Task: estimate the r²SCAN result for tetragonal AgBa2GaRh (#129).
Answer: bulk modulus 23 GPa

Q: What does r²SCAN give for orthorhombic CaIn2Ni4Y (#25)?
A: The bulk modulus is 86 GPa.

Q: What does r²SCAN+rVV10 give for orthorhombic BaTe3Zr (#62)?
A: The bulk modulus is 38 GPa.

Task: estimate the r²SCAN+rVV10 result for hexagonal BaMo6S3Te3 (#174).
Answer: bulk modulus 47 GPa